DFT results

## Cd2SSe in P3m1, Ag substituting for Cd (site 2 of 6), 5.56% Ag
PW91 results
remark: doubtful: the moment doesn't fit the electron count, so bands are partly filled on this k-mesh
net spin moment of the cell: 0.556 μB
largest spin moment on one atom: 0.109 μB

## SiGe in Pmm2, Sb substituting for Ge (site 3 of 4), 1 in 12
MS2 results
remark: doubtful: it includes the strain energy of another functional's geometry
substitution energy: 1.06 eV

## Al4SnO8 in C2/m
HSE06@PBE results
calculated widest gap near the Fermi level: 5.399 eV
calculated gap between filled and empty levels: 5.399 eV

## wurtzite CdS, neutral interstitial cadmium, 36-atom supercell
PBEsol results
calculated widest gap near the Fermi level: 0.665 eV
calculated gap between filled and empty levels: 0.510 eV
observed: undoped CdS (P63mc): band gap = 2.42 eV (bulk)

## PbGe3O8 in Immm, neutral oxygen monovacancy (site 1 of 3), 24-atom cell, chemical potentials of the pure elements
SevenNet-l3i5 (machine-learned potential) results
formation energy: 1.56 eV

## 1T-SnSe2 in P-3m1, sheet, 4 layers
LDA results
ionization potential: 5.88 eV

## Cs3Sn2PbBr9 in P-3m1
HSE06 results
calculated band gap: 1.10 eV

## TiW3 in Fm-3m
vdW-DF-cx results
density of states within about 0.4 eV of the Fermi level: 0.737 states/eV per atom

## rock-salt TaC in Fm-3m, neutral C vacancy, 32-atom cell, Ta-rich
r2SCAN results
remark: doubtful
formation energy: -0.80 eV

## CsCd4P3 in R-3m, (11-20) surface, 10.9 Å film
PW91 results
remark: doubtful: it includes the strain energy of another functional's geometry
surface energy: 0.35 J/m²

## (100)-oriented monoclinic GaAlO3 surface in C2/m, d_slab = 11.7 Å
PBE results
ionization potential: 6.86 eV

## (10-10)-oriented HfFeGe surface in P-62m, d_slab = 11.2 Å
PBEsol results
density of states within about 0.2 eV of the Fermi level: 0.778 states/eV per atom
largest spin moment on one atom: 2.000 μB

## (11-20)-oriented O3-KCrS2 surface, d_slab = 5.4 Å
PBEsol results
mean distance to the nearest neighbour: 2.469 Å
distance between the film's outermost nuclei: 4.691 Å
shortest distance between two atoms: 2.214 Å

## Cd2SnS2Se in I4mm, substitutional aluminum on the tin site, sublattice concentration 1/5
PBEsol results
density of states within about 0.4 eV of the Fermi level: 0.089 states/eV per atom

## Sn2Si3C4Ge in P1
HSE06 results
calculated band gap: 1.44 eV

## VNbC2 in R-3m, neutral oxygen at an interstitial site, 28-atom supercell
r2SCAN results
largest shift of a host atom: 0.358 Å

## ScGaO3 in R3c
PBEsol results
lattice constant a: 5.174 Å
lattice constant c: 13.73 Å

## K4ZnAs2 in R-3m, neutral potassium monovacancy (10-fold site), 28-atom cell, chemical potentials of the pure elements
SevenNet-l3i5 (machine-learned potential) results
formation energy: 1.15 eV

## (100)-oriented In2GaAs2Sb surface in Imm2, d_slab = 4.3 Å
vdW-DF2 results
remark: doubtful: it includes the strain energy of another functional's geometry
surface energy: 0.34 J/m²

## Cu2Al3, (010) slab, film thickness ~9 Å, {331}-oriented with respect to the parent cubic axes, Sn in place of the outermost Al
RPBE results
work function: 4.04 eV

## TlAlPAs in P3m1, (11-20) surface, 8.2 Å film
HSE06+D3(BJ) results
calculated smallest direct gap: 1.672 eV

## BaSrZr2O6 in I-42m
PBE results
remark: doubtful
formation energy: -3.31 eV per atom

## Sn3PbO4, neutral lead monovacancy in a sheet, 32-atom supercell
PBEsol results
height between the outermost atoms: 2.798 Å
mean outward shift of the defect site's first shell of neighbours: 0.050 Å
largest shift of a host atom: 1.101 Å

## Ge3Si7 in Cm, substitutional antimony on the germanium site (site 1 of 3), sublattice concentration 1/9
PBEsol results
remark: doubtful: it includes the strain energy of another functional's geometry
substitution energy: 0.90 eV

## CdZn2S2Se in P3m1, substitutional gold on the zinc site (next to 3 S and 1 Se), sublattice concentration 1/8
HSE06 results
calculated widest gap near the Fermi level: 1.997 eV
calculated gap between filled and empty levels: 0.000 eV

## S in P3121, substitutional bromine, 1-in-24 doping, with +1.5% equibiaxial strain parallel to (0001)
HSE06@PBE results
remark: doubtful
calculated widest gap near the Fermi level: 1.209 eV
observed: undoped S (orthorhombic, Fddd): band gap = 2.6 eV

## Bi2Sb4Se6Te3 in C2/m
PET-MAD-S 1.6+D3(BJ) (machine-learned potential) results
formation energy: -0.26 eV per atom

## (110)-oriented antifluorite Na2Se surface in Fm-3m, d_slab = 14.5 Å
PET-OMat-S (machine-learned potential) results
surface energy: 0.32 J/m²

## (100)-oriented LaCoSi surface in P4/nmm, d_slab = 6.1 Å
PBE results
mean distance to the nearest neighbour: 2.482 Å
distance between the film's outermost nuclei: 4.566 Å
shortest distance between two atoms: 2.272 Å

## (11-20)-oriented HfTiN2 surface in P-6m2, d_slab = 6.0 Å
LDA results
work function: 4.00 eV

## (11-20)-oriented Cs2HF surface in R-3m, d_slab = 8.6 Å
PBE results
ionization potential: 3.06 eV

## (111)-oriented L12 PdNi3 surface, d_slab = 8.4 Å
AM05 results
remark: doubtful: it includes the strain energy of another functional's geometry
surface energy: 2.26 J/m²